First-principles data

[r2SCAN on r2SCAN+rVV10 geometries] clean (0001) surface of ruthenium, surface Ru atom (bonded to 9 Ru, and to Al of the adsorbate; level with the adsorbate-free surface's top heavy atom; one of 2 alike) beside reacted AlMe2(OiPr) (split into C4H10AlO (on Ru) and CH3 (on Ru)), coverage 0.99 per nm² (remark: other products may be lower): ground-state Bader charge of Ru = -0.45 e, final-state Bader charge of Ru, including the core-hole charge = -0.66 e